DFT results

According to r2SCAN+rVV10, W2CrMo [P4/mmm] (remark: doubtful: it includes the strain energy of another functional's geometry) has an enthalpy of formation of 0.11 eV atom⁻¹.